Zn2BeS2Se [P3m1, no. 156] by DFT (PBE) -> heat of formation -0.77 eV/atom
SnZr2O3 [P-6m2, no. 187] by DFT (PBE) (remark: doubtful: it relaxed to a cell whose proportions differ from the given one's by over 8%) -> heat of formation -2.09 eV/atom
tellurium(IV) oxide [P4_2/mnm, no. 136] by DFT (PBEsol) -> heat of formation -0.92 eV/atom; vs experiment: TeO2 (P41212): formation enthalpy = -77.69 kcal/mol (298 K)
CdIrTh [P-62m, no. 189] by LAK (remark: doubtful: it includes the strain energy of another functional's geometry) -> heat of formation -0.69 eV/atom
Hf2S3Te [P3m1, no. 156] by DFT (PBE) (remark: doubtful: it includes the strain energy of another functional's geometry) -> heat of formation -1.24 eV/atom
GeSi5N8 [F-43m, no. 216] by PET-OMAD-S (machine-learned potential) -> heat of formation -1.03 eV/atom
Sc2InGaO6 [Cm] by r2SCAN meta-GGA (remark: doubtful: it includes the strain energy of another functional's geometry) -> heat of formation -2.79 eV/atom
CdGeSTe [R3m, no. 160] by r2SCAN meta-GGA -> heat of formation -0.28 eV/atom
Mo2S3Se [Pmn21] by PBE+D3(BJ) -> heat of formation -0.93 eV/atom
GeSi3O8 [C2, no. 5] by MS2 (remark: doubtful: it includes the strain energy of another functional's geometry) -> heat of formation -2.59 eV/atom
Hg3Pb2S4Se [Imm2, no. 44] by DFT (PBE) -> heat of formation -0.36 eV/atom
Pt3IrGe2Si2 [Pm, no. 6] by MACE-MPA-0 (machine-learned potential) -> heat of formation -0.57 eV/atom
PbBiBa2S6 [C2/m, no. 12] by DFT (PBEsol) -> heat of formation -0.97 eV/atom
Sn2S3Se, 2D form by DFT (PBE) -> heat of formation -0.38 eV/atom
Fe2RuBiO6 [R3, no. 146] by r2SCAN meta-GGA (remark: doubtful: it includes the strain energy of another functional's geometry) -> heat of formation -1.29 eV/atom
W2NbTa [C2/m, no. 12] by BLYP (remark: doubtful: it includes the strain energy of another functional's geometry) -> heat of formation -0.01 eV/atom
Hf2ZrPb3O9 [Amm2, no. 38] by DFT (PBE) -> heat of formation -2.58 eV/atom
AlNiTiCo [Pmmm, no. 47] by PET-OMat-S (machine-learned potential) -> heat of formation -0.51 eV/atom
Sn2SeS, 2D form by PET-OMat-S (machine-learned potential) -> heat of formation -0.42 eV/atom
perovskite-type RbNbO3 [Amm2] by DFT-LDA -> heat of formation -2.94 eV/atom
GaIn3SbAs3 [Pmm2, no. 25] by DFT (PBEsol) -> heat of formation -0.15 eV/atom
half-Heusler NiZrGe by DFT (PBE) -> heat of formation -0.78 eV/atom
GaIn5N6 [P3m1, no. 156] by DFT (PBEsol) -> heat of formation -0.08 eV/atom
GeSi3C3Sn [P3m1, no. 156] by AM05 (remark: doubtful: it includes the strain energy of another functional's geometry) -> heat of formation 0.37 eV/atom